Simulation summary

compound, system, method, remark, result
carbon-doped oxide (SiCOH) with two CH3 for every three Si (amorphous Si27C18O45H54 model), "reaction Si-O + H2O → Si-OH + H-O of one molecule with one Si-O bond, site selected as typical, Si–O distance 1.63 Å, first shell of 3 O and 1 C for the attacked Si and 2 Si for the leaving O, Si–O–Si = 145°", r2SCAN+rVV10, the glass is a bond-switching model, zero-point correction to the energy of the molecule beside the bond before it reacts (relative to the free gas and the empty glass) 0.08 eV; zero-point correction to the transition-state energy (relative to the free gas and the empty glass) 0.00 eV; zero-point correction to the reaction energy (from the free gas and the empty glass) 0.10 eV
hydrogenated amorphous SiCN with 39 atomic percent hydrogen (simulated as Si36N22C28H54), "reaction Si-C + HF → Si-F + H-C of one molecule with one Si-C bond, at a single typical bond 1.85 Å long, where the attacked Si has 1 Si–H, 1 Si–N and 2 Si–C bonds and the leaving C has 1 C–H and 3 C–Si bonds, the reacting one at 106°, 110° and 116° to the others", r2SCAN+rVV10, the glass is a bond-switching model, zero-point correction to the energy of the molecule beside the bond before it reacts (relative to the free gas and the empty glass) 0.07 eV; zero-point correction to the transition-state energy (relative to the free gas and the empty glass) -0.04 eV; zero-point correction to the reaction energy (from the free gas and the empty glass) 0.12 eV
amorphous Si40O40N18C10H14 cell representing SiOCN with 11 at.% H, "reaction Si-C + H2O → Si-OH + H-C of one molecule with one Si-C bond, at one 1.88 Å bond picked as typical, with the attacked Si bonded to 2 O, 1 N and 1 C, and the leaving C to 4 Si at angles of 105°, 111° and 122° to the bond", r2SCAN+rVV10, the glass is a bond-switching model, zero-point correction to the energy of the molecule beside the bond before it reacts (relative to the free gas and the empty glass) 0.08 eV; zero-point correction to the transition-state energy (relative to the free gas and the empty glass) -0.04 eV
a-Si2N2O, "reaction Si-O + HBr → Si-Br + H-O of one molecule with one Si-O bond, site selected as typical, Si–O distance 1.64 Å, first shell of 1 O and 3 N for the attacked Si and 2 Si for the leaving O, Si–O–Si = 126°", r2SCAN+rVV10, a learned potential made the glass, zero-point correction to the energy of the molecule beside the bond before it reacts (relative to the free gas and the empty glass) 0.06 eV
a-Zr2Al2O7, "reaction Al-O + H2O → Al-OH + H-O of one molecule with one Al-O bond, at one 1.81 Å bond between the attacked Al (bonded to 5 O) and the leaving O (bonded to 1 Al and 2 Zr, at 101° and 125° to the bond), selected for its low transition state", r2SCAN+rVV10, a learned potential made the glass; other bonds change too, zero-point correction to the energy of the molecule beside the bond before it reacts (relative to the free gas and the empty glass) 0.16 eV
Si44O66 model of amorphous SiOₓ with x = 1.5, "reaction Si-Si + H2O → Si-OH + H-Si of one molecule with one Si-Si bond, at one 2.42 Å bond picked for a low transition state and for a low product, with the attacked Si bonded to 2 O and 2 Si, and the leaving Si to 2 O and 2 Si at angles of 102°, 111° and 117° to the bond", r2SCAN+rVV10, the glass is a bond-switching model, zero-point correction to the energy of the molecule beside the bond before it reacts (relative to the free gas and the empty glass) 0.10 eV; zero-point correction to the transition-state energy (relative to the free gas and the empty glass) -0.05 eV; zero-point correction to the reaction energy (from the free gas and the empty glass) 0.06 eV
Si40O70 model of amorphous SiOₓ with x = 1.75, "reaction Si-Si + H2O → Si-OH + H-Si of one molecule with one Si-Si bond, at one 2.32 Å bond picked for a low transition state and as typical, with the attacked Si bonded to 3 O and 1 Si, and the leaving Si to 3 O and 1 Si at angles of 103°, 111° and 119° to the bond", r2SCAN+rVV10, the glass is a bond-switching model, zero-point correction to the energy of the molecule beside the bond before it reacts (relative to the free gas and the empty glass) 0.08 eV
amorphous Si52N56H16 (a model of Si-rich SiN:H at 13 at.% H concentration), "reaction Si-N + H2O → Si-OH + H-N of one molecule with one Si-N bond, one Si–N bond (1.78 Å) chosen for a low-lying TS, with 3 N and 1 Si around the attacked Si and 3 Si around the leaving N, whose other bonds lie at 103° and 113° to it", r2SCAN+rVV10, the glass is a bond-switching model, zero-point correction to the energy of the molecule beside the bond before it reacts (relative to the free gas and the empty glass) 0.11 eV; zero-point correction to the transition-state energy (relative to the free gas and the empty glass) -0.01 eV; zero-point correction to the reaction energy (from the free gas and the empty glass) 0.12 eV